DFT results

At the r2SCAN+rVV10 level, a top Sr atom (originally bonded to 7 F) carrying 2 acac (the surface has 2 F fewer) on (111) surface of SrF2 (1.29 nm^2 surface supercell) (remark: crowded by its periodic images) shows an atoms-in-molecules (AIM) Bader charge of Sr of 1.72 e, a total ligand charge by Bader partitioning of -1.72 e, an outward displacement of the Sr atom of 0.03 Å, a smallest bond length linking the strontium atom to the surface of 2.35 Å and a CN of Sr to the surface (remaining bonds, excluding ligands) of 6.
At the r2SCAN level, a Sr-for-Si substitution (Sr_Si) in 3C-SiC (space group #216) (remark: this charge state isn't settled) shows a Bader charge of the Sr atom in charge state +2 of 1.40 e.